Formula, Space group, System, Functional, Remark, Weakest principal silicon-29 hyperfine coupling [MHz], ²⁹Si principal hyperfine coupling constant (intermediate in magnitude) [MHz], ²⁹Si A-tensor eigenvalue of greatest magnitude [MHz]
Si, -, "Cr_i-Ga_Si pair, charge 0, spin 5/2, about C3v symmetry, nucleus: Si with 4 Si at 2.35 to 2.36 Å, 4.55 Å from the atom with the most spin, mean of 3 alike", hybrid DFT (HSE06), the isotropic part lacks core polarization, -2.42, -2.56, -3.05
4H-SiC, #186, "Au_Si defect, 4H polytype, charge -2, spin 1/2, on the hexagonal site of Si, about Cs symmetry, nucleus: Si with 4 C at 1.80 to 1.91 Å, 3.07 Å from the atom with the most spin, mean of 2 alike", hybrid DFT (HSE06), the isotropic part lacks core polarization, -12.2, -12.3, -14.1